First-principles data

1. tetragonal Pd5PbSe2 (palladium lead selenide) in I4/mmm, #139: r2SCAN+rVV10 density 10.11 g cm⁻³, E_hull (compound itself excluded from the hull) 41 meV per atom, cohesive energy E_c 4.16 eV per atom, DOS at E_F 0.39 per eV per atom
2. Fe5CoGe6 in P2/m: r2SCAN density 7.40 g cm⁻³, E_hull (compound itself excluded from the hull) 77 meV per atom, cohesive energy E_c 4.27 eV per atom, DOS at E_F 0.46 per eV per atom
3. monoclinic ordered Zr0.5Ti0.5Te2 in P2/m, #10: vdW-DF3-opt2 density 6.44 g cm⁻³, E_hull (compound itself excluded from the hull) 12 meV per atom, DOS at E_F 0.43 per eV per atom
4. orthorhombic titanyl sulfate in P212121, #19: r2SCAN density 2.88 g cm⁻³, E_hull (compound itself excluded from the hull) -39 meV per atom, cohesive energy E_c 5.34 eV per atom [experiment: TiO(SO4) (phase not stated): density 2.96 g/cm³]
5. tetragonal ditungsten nitride in I41/amd, #141: r2SCAN+rVV10 density 17.66 g cm⁻³, E_hull (compound itself excluded from the hull) 195 meV per atom, cohesive energy E_c 7.36 eV per atom, DOS at E_F 0.50 per eV per atom [experiment: W2N (cubic, Fm-3m): density 17.8 g/cm³ (298 K)]
6. monoclinic Sc2NiSi3 (scandium nickel silicide) in P21/m, #11: r2SCAN density 4.23 g cm⁻³, E_hull (compound itself excluded from the hull) 87 meV per atom, cohesive energy E_c 5.17 eV per atom, DOS at E_F 0.41 per eV per atom
7. rhombohedral MgFe2PdO6 (magnesium iron palladium oxide) in R3, #146: r2SCAN density 5.48 g cm⁻³, E_hull (compound itself excluded from the hull) 51 meV per atom, cohesive energy E_c 4.77 eV per atom
8. Ti4NiC2 in Cmcm: r2SCAN density 5.26 g cm⁻³, E_hull (compound itself excluded from the hull) 39 meV per atom, cohesive energy E_c 6.23 eV per atom, DOS at E_F 0.48 per eV per atom